Simulation summary

compound  space group  system  theory  remark  calculated band-gap energy [eV]  observed
TaNb  P4/mmm  -  HSE06 hybrid DFT  -  0.00  -
FeN3O3Br  P6_3mc  2 GPa  vdW-DF-C09  -  1.19  -
Mn3WO6  R-3  -1% uniaxial strain parallel to [11-20]  DFT (PBEsol)  not the ground state  0.27  -
InAl3P4  Amm2  +2% biaxial strain parallel to (100), zero out-of-plane strain  evGW0@PBEsol  -  1.98  -
tetragonal BaTiO3  -  -1.2% uniaxial strain parallel to [110]  vdW-DF-C09  -  1.80  unstrained BaTiO3 (tetragonal, P4mm): band gap = 3.3 eV
MoPd7  P-6m2  -  PBEsol+SOC  -  0.00  -
Co2AuCu2In  P3m1  4 GPa  DFT-LDA  -  0.00  -
Cd5S2Se2Te  P-1  -  HSE06 hybrid DFT  -  0.00  -
Sc5BiSe4  Immm  -0.5% biaxial strain in the (001) plane  DFT (PBEsol)  -  0.00  -
Ba4Mg4AlGa3  I4mm  +1.5% uniaxial strain parallel to [110]  HSE06 hybrid DFT  -  0.00  -
KLaSn2O6  P4/mmm  -2.4% uniaxial strain parallel to [100]  DFT (PBEsol)  -  1.59  -
hexagonal WC  -  ε_biax = -0.75% in the (11-20) plane  HSEsol  -  0.00  unstrained WC (P-6m2): band gap = 0 eV (a metal, no gap)